Calculated properties

According to r2SCAN, a neutral Co vacancy in CoPt2NiAl4 (Amm2) (under +1.5% of biaxial strain in the (001) plane (on the ordered crystal's own axes), 32-atom cell) has a density of states within about 0.4 eV of the Fermi level of 0.343 states/eV per atom, a spin polarisation near the Fermi level of -9.88 %, a net spin moment of the cell of 4.168 μB and a largest spin moment on one atom of 1.387 μB.

At the PBE level, a Sn atom occupying a Sb lattice site (Sn_Sb) in ullmannite-type PdSSb (1 in 8) shows a density of states within about 0.4 eV of the Fermi level of 0.402 states/eV per atom.